DFT results

Calculations on SrSnTeSe in Pmm2 with r²SCAN + SOC yield a magnitude of the valence-band spin splitting of 15 meV, a coefficient α of the SOC-induced valence-band spin splitting of 0.54 eV Å and a spin splitting Δ_CB of 190 meV.